Computed values

formula & symmetry & system & method & density of states within about 0.4 eV of the Fermi level [states/eV per atom] \\
\hline
Ca$_2$Pd$_9$Bi & P4/mmm & neutral vacancy on the Pd sublattice (site 3 of 4), 24 atoms per supercell & r²SCAN+SOC & 0.520 \\
Ta$_2$Se & P4/nmm & Zn-on-Ta substitution (14-fold site), substitution level 1/16 & r2SCAN & 0.513 \\